Formula; Space group; System; Method; Remark; Result
the gas-phase dissociative electron attachment e⁻ + SiHBrI2 → SiBrI2 + H⁻; -; -; B2GP-PLYP-D3(BJ)//ωB97X-D3(BJ); not checked against measurements; thermochemical threshold energy at 0 K 2.96 eV
gas-phase reaction e + IrCl2Br2 → IrCl2Br + Br⁺ + 2e; -; -; PBE0-D3(BJ)//ωB97X-D3(BJ); "not checked against measurements; a ground state's spin is unsure"; thermochemical threshold energy at 0 K 13.56 eV
the gas-phase dissociative electron attachment e⁻ + SnH2I2 → SnHI2 + H⁻; -; -; CCSD(T)//ωB97X-D3(BJ); not checked against measurements; thermochemical threshold energy at 0 K 2.21 eV
rhenium cluster (n = 3) on a bare alpha-phase Al2O3(0001) substrate; -; lowest form found, unreacted with the surface; r2SCAN+rVV10; this method missed its lab check; "binding energy per atom against isolated adatoms (positive if bound) 2.43 eV; energy to detach one atom as an isolated adatom 3.41 eV; energy per atom relative to the bulk metal 3.83 eV; binding energy per atom against free atoms (positive if bound) 4.12 eV"
gas-phase dissociative electron attachment e⁻ + MgCpH → MgH + Cp⁻; -; -; PBE0-D3(BJ)//ωB97X-D3(BJ); not checked against measurements; thermochemical threshold energy at 0 K 1.80 eV
α-quartz SiO2; P3221; interstitial O, charge -1, spin 1/2, about C1 symmetry, nucleus: O with 2 Si at 1.69 to 1.80 Å, part of the defect, 1.98 Å from the atom with the most spin; DFT-HSE06; -; "isotropic ¹⁷O hyperfine coupling a -16.5 MHz; axial ¹⁷O hyperfine coupling b (A∥ = a + 2b) -80.7 MHz; net spin on the atom (in its Voronoi cell) 0.464 electrons; net s spin on the atom (in its PAW sphere) 0.006 electrons; net p spin on the atom (in its PAW sphere) 0.407 electrons"
isolated system of one neutral strontium atom and one neutral tungsten atom; -; lowest electronic state found, head-on collision, by centre-of-mass energy; scalar-relativistic ωB97M-V; not checked against measurements; "distance of closest approach (at 300 eV) 0.941 Å; distance of closest approach (at 1000 eV) 0.695 Å; distance of closest approach (at 3000 eV) 0.513 Å"
gas-phase ion-pair formation e⁻ + HfCl4(NMe3) → HfCl3(NMe3)⁺ + Cl⁻ + e⁻; -; -; r2SCAN-D4//ωB97X-D3(BJ); not checked against measurements; thermochemical threshold energy at 0 K 6.86 eV
the gas-phase dissociative ionization e⁻ + GaH → Ga⁺ + H + 2 e⁻; -; -; CCSD(T)//ωB97X-D3(BJ); not checked against measurements; thermochemical threshold energy at 0 K 8.78 eV
S atom elimination from TaS2 upon gas-phase electron capture to leave the TaS⁻ anion; -; -; ωB97M-V//ωB97X-D3(BJ); "not checked against measurements; spin-contaminated"; thermochemical threshold energy at 0 K 3.90 eV
clean Ru(0001); -; "reaction HfI4 → HfI3* + I* at a full inhibitor layer of (dimethylamino)trimethylsilane (bound by SiMe3(NMe2) → SiC5H14N* + ½ H2; 1.9 per nm²), 1.57 nm² cell, gas at 10 Pa"; transition-state theory on rev-vdW-DF2//r2SCAN+rVV10; "not checked against measurements; from a constrained structure, not a true saddle; the inhibitors move aside, over an unknown barrier; the top may be a constrained point on the way into the layer; with estimated vibrations"; "log10 of the rate constant of the reaction from the adsorbed state in s⁻¹ (250 °C) 12.6; log10 of the reaction probability per collision (250 °C) -2.6"
Nb on Mo's site beside a vacancy of Se in free-standing monolayer 2H-MoSe2; -; -; r2SCAN+rVV10; not checked against measurements; binding energy (positive if they attract) (between neutral defects) 0.14 eV
V_O defect in the interface region of a-Al2O3 on a-InGaZnO4; -; 2.0 Å into the amorphous Al2O3 from interface 1, at a site bonded to 2 Al + 1 In; HISS; "one site in one model; a metastable level in HSE06; the same calculation in HSE06 missed its lab check"; transition level above valence band of amorphous InGaZnO4 (+1/0) 2.92 eV
ZnGaInO4; P2/m, monoclinic; N–vacancy complex (N_O–V_Zn), Ga and Zn ordered in rows, charge -2, spin 1/2, on the O site with 2 Ga and 2 Zn at a mean 2.03 Å, about Cs symmetry, nucleus: O with 2 Ga at 1.81 to 1.97 Å and 1 Zn at 1.91 Å, 2.84 Å from the atom with the most spin, mean of 2 alike; DFT-HSE06; -; "isotropic ¹⁷O hyperfine coupling a -10.0 MHz; axial ¹⁷O hyperfine coupling b (A∥ = a + 2b) -3.45 MHz; quadrupole coupling eQVzz/h of ¹⁷O 4.32 MHz; field-gradient asymmetry η 0.70; net spin on the atom (in its Voronoi cell) 0.019 electrons; net s spin on the atom (in its PAW sphere) 0.001 electrons"
amorphous Si3N4, surface groups: 4.3 NH2/nm² + 4.3 NH/nm²; -; "reaction C2H5S2* → C2H4S + S* + H* at a full inhibitor layer of 1,2-ethanedithiol (bound by ethanedithiol + NH2* → C2H5S2* + NH3; 3.4 per nm²), 1.16 nm² cell"; transition-state theory on ωB97M-V//r2SCAN+rVV10; "r2SCAN+rVV10 missed its lab check on layers' densities and losses; its edge-sharing tetrahedra may be unusually reactive; one patch of a glass that a learned potential made; other bonds change too; the reference surface relaxed to a lower form; the slab has a lower form"; "log10 of the net rate per site in s⁻¹, ignoring competing reactions (150 °C) -16.9; log10 of the net rate per site in s⁻¹, ignoring competing reactions (250 °C) -11.3; log10 of the net rate per site in s⁻¹, ignoring competing reactions (350 °C) -7.5; log10 of the net rate per site in s⁻¹, ignoring competing reactions (450 °C) -4.7"
outward diffusion of O at the Ru/Si-terminated CsCl-type RuSi(110) surface; -; 1.4 O atoms/nm², from its most stable site 2.15 to 4.3 Å deep to that up to 2.15 Å deep; RPBE on rescaled rev-vdW-DF2 geometries; not checked against measurements; overall barrier (without zero-point energy) 0.41 eV
gas-phase dissociation VO(OMe)2⁻ → VO(OMe) + OCH3⁻; -; -; ωB97M-V//ωB97X-D3(BJ); "not checked against measurements; unsure, as CCSD(T) disagrees"; dissociation energy at 0 K 3.90 eV
gaseous Ta(NEt2)2; -; name: bis(diethylamido)tantalum; PBE0-D3(BJ)//ωB97X-D3(BJ); -; electronic energy of the quartet relative to the doublet 0.07 eV
Pbcn ZrO2 (101) slab in vacuum (8 cation layers); -; indexed on a 5.0 × 5.6 × 5.2 Å cell, with 3 H2O taken up on each face per 41 Å² cell; PBEsol on r2SCAN+rVV10 geometries; not checked against measurements; energy of the crystal that it was cut from relative to the bulk monoclinic (P21/c) phase 159.5 meV per cation
unsaturated bond on a C atom bonded to three Si atoms, close to the interface of SiO2 on the polar faces of 4H-SiC, model 2; -; 1.0 Å into the 4H-SiC from interface 2, the C face, (000-1), of 4H-SiC against SiO2; TASK; "one site in one model; shallow levels aren't counted"; "stable charge with the Fermi level at the VBM of 4H-SiC 0.00 e; stable charge with the Fermi level at the CBM of 4H-SiC -1 e"
NbI3 adsorbed on Si-terminated NbSi2(10-12); -; -; detailed balance with unit sticking on optB88-vdW//rev-vdW-DF2; "the same calculation in rev-vdW-DF2 missed its lab check on binding energies; the surface itself rearranges"; "log10 of the desorption rate constant in s⁻¹ (200 °C) -32.7; log10 of the desorption rate constant in s⁻¹ (300 °C) -23.7; log10 of the desorption rate constant in s⁻¹ (400 °C) -17.4"
beta-Ga2O3; C2/m; P on O's site, in its lowest form at each charge; DFT-HSE06; not checked against measurements; "lowest principal value of the elastic dipole (positive if it expands the crystal) (charge -1, Fermi level at the valence band top) 12.7 eV; middle principal value of the elastic dipole (positive if it expands the crystal) (charge -1, Fermi level at the valence band top) 15.0 eV; highest principal value of the elastic dipole (positive if it expands the crystal) (charge -1, Fermi level at the valence band top) 26.0 eV"
HfO2/Si(001); -; "O atom (bonded to 3 Hf at 2.06 to 2.15 Å; 3.7 Å from the defect's centre; 2.6 Å into the amorphous HfO2 from the interface) at an O vacancy (charge 0; 4.2 Å into the amorphous HfO2 from the interface) in a stack"; PBEsol ΔSCF on HSE06 geometries; "atoms' shifts narrowly missed their lab check; one small model of the interface"; "core-level O 1s binding-energy shift (relative to the mean line inside the amorphous HfO2 without the defect) -0.29 eV; initial-state part of the O 1s shift (relative to the mean line inside the amorphous HfO2 without the defect) -0.14 eV; final-state (screening) part of the O 1s shift (relative to the mean line inside the amorphous HfO2 without the defect) -0.15 eV"
loss of one H atom from adsorbed CNH2 to the Al/Rh-terminated RhAl(110) surface, leaving CNH* and H*; -; -; rev-vdW-DF2; not checked against measurements; reaction energy (each species adsorbed separately) -0.09 eV